Computed values

We ran r2SCAN+rVV10 on monoclinic AgInSSe (space group No. 9) (evaluated at temperature T = 300 K) and found that its lattice thermal conductivity is 0.48 W/(m K), its isotopically pure lattice thermal conductivity is 0.49 W/(m K), its lattice thermal conductivity in 100 nm grains is 0.44 W/(m K), its lattice thermal diffusivity is 0.32 mm²/s, its isochoric heat capacity is 1.52 MJ/(m³ K) and its heat capacity weighted anharmonic linewidth percent of frequency is 5.7.
We ran r2SCAN on Sr2Fe3O3Se2 (space group Pbam) (at 600 K) and found that its lattice thermal conductivity is 1.3 W/(m K), its isotopically pure lattice thermal conductivity is 1.3 W/(m K), its lattice thermal conductivity in 100 nm grains is 1.2 W/(m K), its lattice thermal diffusivity is 0.51 mm²/s, its isochoric heat capacity is 2.55 MJ/(m³ K) and its heat capacity weighted anharmonic linewidth percent of frequency is 7.6.
We ran r2SCAN+U on ilmenite-type MnO₃Sn (evaluated at temperature T = 600 K) and found that its lattice thermal conductivity is 4.0 W/(m K), its isotopically pure lattice thermal conductivity is 4.0 W/(m K), its lattice thermal conductivity in 100 nm grains is 3.0 W/(m K), its lattice thermal diffusivity is 1.3 mm²/s, its isochoric heat capacity is 3.20 MJ/(m³ K) and its heat capacity weighted anharmonic linewidth percent of frequency is 4.3.
We ran r2SCAN on monoclinic Ba₂LiN₄Re (space group No. 11) (evaluated at temperature T = 300 K) and found that its lattice thermal conductivity is 3.1 W/(m K), its isotopically pure lattice thermal conductivity is 3.1 W/(m K), its lattice thermal conductivity in 100 nm grains is 2.2 W/(m K), its lattice thermal diffusivity is 1.6 mm²/s, its isochoric heat capacity is 1.86 MJ/(m³ K) and its heat capacity weighted anharmonic linewidth percent of frequency is 1.8.
We ran r2SCAN+U on monoclinic MnO₅Ti₂ (space group No. 15) (evaluated at temperature T = 300 K) and found that its lattice thermal conductivity (a) is 5.8 W/(m K), its lattice thermal conductivity (b) is 5.1 W/(m K) and its lattice thermal conductivity (c) is 6.1 W/(m K).
When hexagonal MoO₃ (space group No. 173) (evaluated at temperature T = 300 K) is calculated with r2SCAN, the lattice thermal conductivity is 8.0 W/(m K), the isotopically pure lattice thermal conductivity is 8.1 W/(m K), the lattice thermal conductivity in 100 nm grains is 5.1 W/(m K), the lattice thermal diffusivity is 3.3 mm²/s, the isochoric heat capacity is 2.44 MJ/(m³ K) and the heat capacity weighted anharmonic linewidth percent of frequency is 1.9.
We ran r2SCAN+U+rVV10 on triclinic MnMo₂O₈ (space group No. 2) (evaluated at temperature T = 600 K) and found that its lattice thermal conductivity (a) is 4.3 W/(m K), its lattice thermal conductivity (b) is 7.2 W/(m K) and its lattice thermal conductivity (c) is 2.4 W/(m K).
We ran r2SCAN on titanite-type CaO₅Si₂ (evaluated at temperature T = 300 K) and found that its lattice thermal conductivity (a) is 10 W/(m K), its lattice thermal conductivity (b) is 10 W/(m K) and its lattice thermal conductivity (c) is 12 W/(m K).
When rhombohedral KO₃Pd₂ (space group No. 166) (evaluated at temperature T = 300 K) is calculated with r2SCAN, the lattice thermal conductivity (a) is 11 W/(m K), the lattice thermal conductivity (b) is 11 W/(m K) and the lattice thermal conductivity (c) is 2.9 W/(m K).
We ran r2SCAN on orthorhombic AlMnS₄Y (space group No. 74) (evaluated at temperature T = 300 K) and found that its lattice thermal conductivity (a) is 3.8 W/(m K), its lattice thermal conductivity (b) is 3.9 W/(m K) and its lattice thermal conductivity (c) is 3.6 W/(m K).
We ran r2SCAN+rVV10 on Al2SiTe (space group I-42d) (at 600 K) and found that its lattice thermal conductivity (a) is 7.5 W/(m K), its lattice thermal conductivity (b) is 7.5 W/(m K) and its lattice thermal conductivity (c) is 6.7 W/(m K).
We ran r2SCAN on orthorhombic BLaS₃ (space group No. 33) (evaluated at temperature T = 300 K) and found that its lattice thermal conductivity is 1.6 W/(m K), its isotopically pure lattice thermal conductivity is 1.6 W/(m K), its lattice thermal conductivity in 100 nm grains is 1.2 W/(m K), its lattice thermal diffusivity is 1.0 mm²/s, its isochoric heat capacity is 1.60 MJ/(m³ K) and its heat capacity weighted anharmonic linewidth percent of frequency is 2.2.
We ran r2SCAN on trigonal BaO₈P₂Sn (space group No. 147) (evaluated at temperature T = 600 K) and found that its lattice thermal conductivity is 1.4 W/(m K), its isotopically pure lattice thermal conductivity is 1.4 W/(m K), its lattice thermal conductivity in 100 nm grains is 1.2 W/(m K), its lattice thermal diffusivity is 0.52 mm²/s, its isochoric heat capacity is 2.63 MJ/(m³ K) and its heat capacity weighted anharmonic linewidth percent of frequency is 6.7.
When orthorhombic AsIrS (space group No. 29) (evaluated at temperature T = 600 K) is calculated with r2SCAN, the lattice thermal conductivity is 16 W/(m K), the isotopically pure lattice thermal conductivity is 16 W/(m K), the lattice thermal conductivity in 100 nm grains is 8.8 W/(m K), the lattice thermal diffusivity is 6.6 mm²/s, the isochoric heat capacity is 2.45 MJ/(m³ K) and the heat capacity weighted anharmonic linewidth percent of frequency is 0.50.
When Sc2O2S (space group P63/mmc) (at 300 K) is calculated with r2SCAN, the lattice thermal conductivity is 15 W/(m K), the isotopically pure lattice thermal conductivity is 15 W/(m K), the lattice thermal conductivity in 100 nm grains is 11 W/(m K), the lattice thermal diffusivity is 6.1 mm²/s, the isochoric heat capacity is 2.45 MJ/(m³ K) and the heat capacity weighted anharmonic linewidth percent of frequency is 1.0.
We ran r2SCAN on beta-BFe (evaluated at temperature T = 600 K) (remark: metallic, and in good metals electrons carry most of the heat; the lattice part leaves out scattering by electrons, so may be too high) and found that its lattice thermal conductivity (a) is 12 W/(m K), its lattice thermal conductivity (b) is 20 W/(m K) and its lattice thermal conductivity (c) is 15 W/(m K).
When LuO₃Pr perovskite (evaluated at temperature T = 300 K) is calculated with r2SCAN, the lattice thermal conductivity is 2.6 W/(m K), the isotopically pure lattice thermal conductivity is 2.6 W/(m K), the lattice thermal conductivity in 100 nm grains is 1.9 W/(m K), the lattice thermal diffusivity is 1.1 mm²/s, the isochoric heat capacity is 2.39 MJ/(m³ K) and the heat capacity weighted anharmonic linewidth percent of frequency is 4.8.
We ran r2SCAN on Na2MnCr2Se6 (space group C2/m) (at 300 K) and found that its lattice thermal conductivity is 3.3 W/(m K), its isotopically pure lattice thermal conductivity is 3.3 W/(m K), its lattice thermal conductivity in 100 nm grains is 2.6 W/(m K), its lattice thermal diffusivity is 1.9 mm²/s, its isochoric heat capacity is 1.76 MJ/(m³ K) and its heat capacity weighted anharmonic linewidth percent of frequency is 1.8.
We ran r2SCAN on Gd2SiO5 (space group P21/c) (at 600 K) and found that its lattice thermal conductivity (a) is 1.3 W/(m K), its lattice thermal conductivity (b) is 1.2 W/(m K) and its lattice thermal conductivity (c) is 1.2 W/(m K).
When orthorhombic BeGeN₂ (space group No. 33) (evaluated at temperature T = 300 K) is calculated with r2SCAN, the lattice thermal conductivity (a) is 65 W/(m K), the lattice thermal conductivity (b) is 69 W/(m K) and the lattice thermal conductivity (c) is 68 W/(m K).
When tetragonal As₂Ca₂OSr₂ (space group No. 139) (evaluated at temperature T = 600 K) is calculated with r2SCAN+rVV10, the lattice thermal conductivity is 2.0 W/(m K), the isotopically pure lattice thermal conductivity is 2.0 W/(m K), the lattice thermal conductivity in 100 nm grains is 1.6 W/(m K), the lattice thermal diffusivity is 1.2 mm²/s, the isochoric heat capacity is 1.67 MJ/(m³ K) and the heat capacity weighted anharmonic linewidth percent of frequency is 3.9.
When Tl2HfSe3 (space group P21/m) (at 300 K) is calculated with r2SCAN+rVV10, the lattice thermal conductivity is 0.70 W/(m K), the isotopically pure lattice thermal conductivity is 0.71 W/(m K), the lattice thermal conductivity in 100 nm grains is 0.59 W/(m K), the lattice thermal diffusivity is 0.48 mm²/s, the isochoric heat capacity is 1.46 MJ/(m³ K) and the heat capacity weighted anharmonic linewidth percent of frequency is 3.7.
We ran r2SCAN on orthorhombic HfMgMnSe₄ (space group No. 74) (evaluated at temperature T = 300 K) and found that its lattice thermal conductivity (a) is 1.8 W/(m K), its lattice thermal conductivity (b) is 2.8 W/(m K) and its lattice thermal conductivity (c) is 1.8 W/(m K).
We ran r2SCAN+U on monoclinic Co₂MgO₈V₂ (space group No. 12) (evaluated at temperature T = 600 K) and found that its lattice thermal conductivity (a) is 3.8 W/(m K), its lattice thermal conductivity (b) is 3.4 W/(m K) and its lattice thermal conductivity (c) is 4.0 W/(m K).